Computed values

Si0.5Ge0.5(100)-(2×1):F (one F per dimer atom), etch step (*Ge)(*GeF)(*Si)SiF + HF(g) → (*GeF)(*Si)SiF2 + *GeH (HF breaking the Si-Ge back bond), reactant geometry at Si: r(Si–F) = 1.59, r(Si–Si) = 2.35, r(Si–Ge) = 2.39 and 2.47 Å, scissile bond 2.39 Å, A_cell = 1.22 nm²
functional: RPBE//r2SCAN+rVV10
remark: not checked against measurements; one random arrangement of the alloy
E_ads = E(surface + reactant) − E(surface) − E(reactant): -0.14 eV
energy of reaction (infinitely separated reactants to product): -0.07 eV

slab of Si(111) whose top-layer atoms are each capped with one H, etch step (*Si)3Si(NH2) + HCl(g) → (*Si)2SiCl(NH2) + *SiH (HCl breaking the Si-Si back bond), A_cell = 1.15 nm²
functional: HSE06-D3(BJ)//r2SCAN+rVV10
remark: not checked against measurements
E_ads = E(surface + reactant) − E(surface) − E(reactant): -0.39 eV
energy of reaction (infinitely separated reactants to product): 0.09 eV

α-cristobalite SiO2(101) slab terminated with F at an areal density of 4.9 nm⁻², etch step (*O)2SiF2 + ClF3(g) → (*O)SiF3 + *OClF2 (ClF3 breaking the Si-O back bond; once the site has reacted with 1 HF), A_cell = 1.63 nm²
functional: RPBE//r2SCAN+rVV10
remark: not checked against measurements
E_ads = E(surface + reactant) − E(surface) − E(reactant): 0.11 eV

H-covered Ge(111), reaction GeH2(g) + H* → GeH3* (insertion in a surface bond) at a surface Ge atom, 1.25 nm² cell
functional: rev-vdW-DF2//r2SCAN+rVV10
remark: not checked against measurements
adsorption energy before reaction, E(adsorbed) − E(separated): -0.75 eV
E_rxn (product vs. separated reactants): -2.13 eV

clean amorphous HfO2 surface, ligand transfer O* + NbF5 → O-NbF4* + F*, which hands F to a top Hf atom (originally bonded to 5 O), 1.19 nm² slab cell
functional: rev-vdW-DF2//r2SCAN+rVV10
remark: not checked against measurements; a ligand has nearly transferred in the adsorbed state; one patch of a glass that a learned potential made
E_ads of the reactant prior to reaction (more negative = stronger binding): -2.98 eV

(0001) surface of β-Si3N4 covered with NH2 (6.0 nm⁻²) and NH (6.0 nm⁻²), reaction N-SiH2I* + NH2 → N-SiH2(NH2)* + I (ligand's substitution by a radical; following N-H* + SiH2I2 → N-SiH2I* + HI; the grafted Si is bonded to one NH of the surface), A_cell = 1.50 nm²
functional: RPBE//r2SCAN+rVV10
remark: not checked against measurements
E(pre-reaction complex) − E(surface) − E(gas-phase reactant): 0.00 eV
ΔE_rxn (separated reactants → separated products): -0.94 eV
energy of reaction with all products still adsorbed, relative to the isolated reactants: -1.11 eV
energy required to desorb the gaseous product: 0.17 eV